{"compound": "monoclinic GdAl₂₃ZrSi₅O₄₈(001)", "space_group": "Pm, No. 6", "method": "r²SCAN", "E_surf [J/m²]": 1.4}
{"compound": "hexagonal AcGe₃(101̄2)", "space_group": "P6₃/mmc, No. 194", "method": "r²SCAN", "E_surf [J/m²]": 0.6}
{"compound": "CoNi2B", "space_group": "Pnma", "system": "(121) surface", "method": "r²SCAN", "E_surf [J/m²]": 2.5}
{"compound": "Ac", "space_group": "Fm-3m", "system": "(331) surface", "method": "r²SCAN", "E_surf [J/m²]": 0.7}
{"compound": "hexagonal KZr₂O₂N(0001)", "space_group": "P6̄m2, No. 187", "method": "r²SCAN", "E_surf [J/m²]": 0.4}
{"compound": "orthorhombic Ir₃In₆Te(101)", "space_group": "Fmm2, No. 42", "method": "r²SCAN", "E_surf [J/m²]": 1.0}
{"compound": "monoclinic HfZr₂Ni₂(201̄)", "space_group": "C2/m, No. 12", "system": "no spin", "method": "r²SCAN", "E_surf [J/m²]": 1.9}
{"compound": "orthorhombic Y₃IrO(001)", "space_group": "Cmcm, No. 63", "method": "r²SCAN", "E_surf [J/m²]": 1.0}
{"compound": "tetragonal LuScSb₂(001)", "space_group": "P4/mmm, No. 123", "method": "r²SCAN+rVV10", "E_surf [J/m²]": 0.8}
{"compound": "orthorhombic Na₅Mg₁₀In₄GaTe₂₀(010)", "space_group": "Pmn2₁, No. 31", "method": "r²SCAN+rVV10", "E_surf [J/m²]": 0.4}
{"compound": "cubic spinel Zn2GeO4", "space_group": "Fd-3m", "system": "(100) surface", "method": "r²SCAN", "remark": "may be polar", "E_surf [J/m²]": 1.8}
{"compound": "hexagonal CsLaAu₂As₂(0001)", "space_group": "P6₃/mmc, No. 194", "method": "r²SCAN", "E_surf [J/m²]": 0.4}